## Ni3O4 in Fd-3m
r2SCAN meta-GGA results
atomic volume: 9.3 Å^3/atom

## Co8Sb3As in P4mm
GGA-PBEsol results
net magnetization: 0.43 Bohr magnetons per atom

## Si4C3Ge in #160
DFT-LDA results
atomic volume: 12.6 Å^3/atom

## ZnSiN2 in #156
r2SCAN meta-GGA results
theoretical minimum direct band gap: 1.181 eV

## Na2CO3 in #12, ε_biax = +2% in the (010) plane, all other strains zero
GGA-PBEsol results
theoretical minimum direct band gap: 3.813 eV

## NbPt2Te6 in #12
PET-OMat-S (machine-learned potential) results
atomic volume: 27.4 Å^3/atom

## RbLiTa2O6 in #146, in the unit cell of KLiTa2O6
GGA-PBE results
average nearest-neighbour interatomic distance: 2.027 Å
average of the 12 shortest interatomic distances from the Rb site: 2.838 Å

## Ruddlesden-Popper Sr2MoO4
GGA-PBEsol results
crystallographic density Dx: 5.756 g/cm3
average nearest-neighbour interatomic distance: 2.120 Å
unit-cell parameter a: 3.880 Å
c-axis lattice parameter: 12.85 Å
average of the 6 shortest interatomic distances from the Mo site: 1.993 Å
experimental value: a = 3.92, c = 12.84 Å (K2MgF4 type)

## Fe5Ni in #187
MACE-MPA-0 (machine-learned potential) results
remark: not the ground state
frequency of the lowest Γ-point optical mode (negative values denote imaginary frequencies): 41.93 cm^-1

## HfCrN in Cmmm, +3.38% shear strain between [100] and [001]
GGA-PBE results
net magnetization: 0.23 Bohr magnetons per atom

## MnCoCr4O8 in #216
PBE+U results
formation energy: -2.23 eV/atom

## Y3Si6N11 in P4bm, at 1.5 GPa
GGA-PBE results
remark: doubtful
CBM effective mass: 2.08 m₀

## Sn3GeS8, sheet, +2% uniaxial strain along a shortest lattice vector
PET-OMat-S (machine-learned potential) results
energy relative to the unstrained structure: 2.882 meV/atom
2D uniaxial stress σ (positive in tension): 1.181 N/m

## rocksalt LiH, -1.5% strain applied along the [110] axis
GW (G0W0 from PBE) results
theoretical minimum direct band gap: 4.791 eV

## SrMnSn2 in #139
MACE-MPA-0 (machine-learned potential) results
remark: not the ground state
frequency of the lowest Γ-point optical mode (negative values denote imaginary frequencies): 13.74 cm^-1

## CaLaScO4 in #107
GGA-PBE results
formation energy: -3.23 eV/atom

## GaAl in R-3m, -2% biaxial strain in the (0001) plane
PET-OMAD-S (machine-learned potential) results
remark: without LO-TO splitting
maximum zone-center phonon frequency (no LO-TO splitting): 242 cm^-1

## SrNbO2S in #123
MACE-MPA-0 (machine-learned potential) results
Hill-averaged shear modulus GH: 51.99 GPa
E_VRH: 136.3 GPa
C11: 280.3 GPa
C12: 103.8 GPa
C13: 47.11 GPa
C33: 172.8 GPa

## Mg5In in #189
GGA-PBEsol results
theoretical bandgap: 0.00 eV

## SnSTe in #11, biaxially strained by +2% in the (010) plane
PBE+D3(BJ) results
atomic volume: 27.2 Å^3/atom

## Al4As3Sb in Cm
GFN1-xTB (tight binding) results
remark: without LO-TO splitting
maximum zone-center phonon frequency (no LO-TO splitting): 393 cm^-1

## CoSi in Fm-3m
GFN1-xTB (tight binding) results
energy per atom referenced to the P213 structure: 138.5 meV/atom

## Gd6WO12 in #148
PBE+U results
unit-cell parameter a: 10.01 Å
c-axis lattice parameter: 9.561 Å

## ordered Sn0.5Si0.5O2 in #3, biaxially strained by +1% in the (001) plane
GGA-PBE results
maximum first-shell Si–neighbour separation r_max: 1.653 Å
perpendicular strain ε⊥ along the (001) normal: -0.501 %

## Sr2HfTiO6 in #123
TPSS results
atomic volume: 13.1 Å^3/atom

## GeSi2O6 in #5, biaxially strained by +0.8% in the (100) plane
PET-OMAD-S (machine-learned potential) results
energy relative to the unstrained structure: 0.423 meV/atom
average in-plane normal stress (+ tensile, − compressive): 0.663 GPa

## W3MoIr2Cu2 in #6
r2SCAN meta-GGA results
unit-cell parameter a: 5.356 Å
lattice parameter b: 4.450 Å
c-axis lattice parameter: 5.510 Å
crystallographic density Dx: 16.69 g/cm3
average nearest-neighbour interatomic distance: 2.660 Å
angle β between the conventional lattice vectors a and c: 118.6 degrees

## IrTe2 in #164, +2.25% strain applied along the [11-20] axis
PBE+D3(BJ) results
near-Fermi-level density of states (DOS, window half-width ≈ 0.2 eV): 0.565 states/eV per atom
⟨vF⟩: 5.988 10⁵ m/s
energy relative to the unstrained structure: 2.981 meV/atom
applied uniaxial stress (σ > 0 for tension): 1.832 GPa

## perovskite TlMnF3, +0.75% strain applied along the [001] axis
r2SCAN meta-GGA results
net magnetization: 0.00 Bohr magnetons per atom

## GaAl2BN4 in P-6m2
MACE-MPA-0+D3(BJ) (machine-learned potential) results
remark: doubtful: it relaxed to a cell whose proportions differ from the given one's by over 8%
formation energy: -0.39 eV/atom

## Se in #12
DFT-LDA results
⟨vF⟩: 5.617 10⁵ m/s

## In2Ga3Al3N8 in #6, ε_biax = -3% in the (001) plane, all other strains zero
HSE06@PBE results
theoretical bandgap: 2.25 eV